## CuZn2Al6 (P-62m)
HSE06 results
N(E) within ~0.2 eV of E$_{F}$: 0.241 states/eV per atom

## LaRu$_{2}$SiAs (I4mm), (001) biaxial strain, ε = +1%
MS-B86bl results
theoretical E$_{gap}$: 0.00 eV

## calcite-type magnesium carbonate, +1.5% (0001) biaxial strain, out-of-plane dimension fixed
GLLB-SC results
m$_{e}$*: 1.72 m_0

## Mn5Co (P-62m)
HSE06 results
mean atomic volume: 10.0 Å³/atom